| crystal | symmetry | functional | remark | result |
|---|---|---|---|---|
| CrTiF6 | No. 2 | HSE06 | - | calculated energy gap 2.67 eV |
| Rh6PdPt2 | No. 136 | r2SCAN | - | DOS at the Fermi level 1.59 per eV per atom |
| Cs2RbVCl6 | No. 225 | r2SCAN+U+rVV10 | - | unsigned quadrupole coupling constant (QCC) of Rb 0.129 MHz; highest zero-field quadrupole resonance frequency of the Rb nuclei 0.065 MHz; electric field gradient Vzz at V 7.60 ×10²¹ V/m²; ηQ(V) 0.00; unsigned quadrupole coupling constant (QCC) of V 9.55 MHz; highest zero-field quadrupole resonance frequency of the V nuclei 2.05 MHz |
| Mg3Zn2Ga | No. 123 | r2SCAN | - | electric field gradient Vzz at Zn 0.59 ×10²¹ V/m²; ηQ(Zn) 0.00; unsigned quadrupole coupling constant (QCC) of Zn 1.74 MHz; highest zero-field quadrupole resonance frequency of the Zn nuclei 0.521 MHz; electric field gradient Vzz at Ga -1.49 ×10²¹ V/m²; ηQ(Ga) 0.00 |
| Ba3NiRu2O9 | No. 194 | r2SCAN+U | - | linear pressure coefficient of Eg -4.4 meV/GPa; calculated volumetric deformation potential of the energy gap 0.53 eV; calculated volume deformation potential of the minimum direct band gap 0.67 eV; d ln M/d ln V 0.21; B 122 GPa |
| In2TiTa2S6 | No. 12 | r2SCAN | - | ⟨V_Bader⟩(In) 29.6 Å³; ⟨V_Bader⟩(Ti) 9.0 Å³; ⟨V_Bader⟩(Ta) 12.7 Å³; ⟨V_Bader⟩(S) 24.8 Å³ |
| CuCdVO4 | No. 63 | r2SCAN | - | compression modulus 116 GPa |
| Sm2Zn(SO4)2(TeO3)2 | No. 2 | r2SCAN | 4f levels left out | calculated energy gap 4.60 eV |
| gadolinium aluminium garnet | No. 230 | r2SCAN | - | compression modulus 185 GPa |
| CaRe2O8 | P-3m1 | HSE06 | - | calculated energy gap 5.47 eV |
| Sr5Pt3 | P4/ncc | r2SCAN | - | ⟨V_Bader⟩(Sr) 21.9 Å³; ⟨V_Bader⟩(Pt) 44.5 Å³ |
| Sr4MgGa2 | No. 166 | r2SCAN | - | formation energy -0.24 eV atom⁻¹ |